Computed values

| compound | case | theory | remark | result |
|---|---|---|---|---|
| diamond cubic silicon | Ir interstitial (Ir(i)), charge -1, atom: Ir with 7 Si at 2.37 to 2.94 Å, part of the defect | r2SCAN ΔSCF | such values missed their lab check, which had only other elements; one k-point can split like atoms by about 0.3 eV; the frozen core may make Ir's shifts too large | Ir 4f core-level binding energy shift relative to substitutional Ir on the Si site in charge state -1 -0.58 eV; initial-state contribution to the Ir 4f core-level shift relative to substitutional Ir on the Si site in charge state -1 -0.53 eV; Ir 4f XPS shift due to final-state effects (referenced to iridium substituting for silicon in the -1 charge state) -0.05 eV |
| m-hafnia | Ir interstitial (Ir(i)), charge +3, atom: Ir with 6 O at 2.03 to 2.17 Å and 2 Hf at 2.60 Å, part of the defect | PBEsol ΔSCF on r2SCAN geometries | such values missed their lab check, which had only other elements; the frozen core may make Ir's shifts too large | Ir 4f core-level binding energy shift relative to substitutional Ir on the Hf site in charge state -1 2.01 eV |
| beta-silicon nitride | Ir atom occupying a Si lattice site (Ir(Si)), charge +1, atom: Ir with 4 N at 1.84 to 1.98 Å, part of the defect | HSE06 ΔSCF on r2SCAN geometries | such values missed their lab check, which had only other elements; the frozen core may make Ir's shifts too large | Ir 4f binding energy minus that of interstitial iridium in charge state -3 7.99 eV |